{"compound": "CaPdIn₂", "space_group": "Cmcm, #63", "method": "DFT (r2SCAN)", "shear modulus G [GPa]": 29, "Young's modulus [GPa]": 76}
{"compound": "KBa₁₆Cu₁₅O₂₄", "space_group": "Cm, #8", "method": "r²SCANh", "theoretical band-gap energy (incl. SOC) [eV]": 3.09, "ρ [g/cm^3]": 5.01, "E_compound − E_competing phases [meV atom⁻¹]": 40}
{"compound": "BaTe₂O₆", "space_group": "Cmcm, #63", "method": "evGW0 from r²SCAN", "smallest direct gap from eigenvalue self-consistent GW0 [eV]": 4.75}
{"compound": "Fe₃Co₄", "space_group": "I4/mmm, #139", "system": "(110)-oriented surface", "method": "DFT (r2SCAN)", "meta-GGA (r2SCAN) adsorption energy for *O [eV]": -0.824}
{"compound": "Y₄TaN₅", "space_group": "I4, #79", "system": "(001)-oriented surface", "method": "r²SCAN+rVV10", "surface energy γ [J m⁻²]": 1.34}
{"compound": "SrGa2Se4", "space_group": "Cccm", "method": "DFT (r2SCAN)", "volume [Å³/atom]": 27.2}
{"compound": "VSe₂I₂", "space_group": "C2/m, #12", "system": "(221̄)-oriented surface", "method": "r²SCAN+D4", "surface energy γ [J m⁻²]": 0.18}
{"compound": "NpRh₃Zn₂", "space_group": "P3̄m1, #164", "method": "DFT (r2SCAN)", "shear modulus G [GPa]": 45, "Young's modulus [GPa]": 123}
{"compound": "scheelite-type SrMoO₄", "system": "(001)-oriented surface", "method": "band alignment in G0W0 (on r²SCAN's bands)", "G₀W₀ ionisation potential (IP) [eV]": 8.65, "electron affinity χ of the lowest-energy surface from G_0W_0 [eV]": 2.54}
{"compound": "Ba₃Sr₃Sb₂N₂", "space_group": "P6₃/mmc, #194", "method": "the study of doping limits (r²SCAN, against HSE06's band edges)", "n-type doping limit (E_CBM − E_F) [eV]": -0.297, "Fermi-level limit for hole doping, measured upward from the top of the valence band [eV]": 0.24}
{"compound": "Bi₂O₂S", "space_group": "Pnnm, #58", "system": "start: r²SCAN", "method": "GW (G0W0@r²SCAN)", "theoretical E_gap [eV]": 1.72}
{"compound": "CdInAsS", "space_group": "R3m, #160", "method": "a fit to the RPA's screening (on r²SCAN's bands)", "screening parameter [Å⁻¹]": 1.18}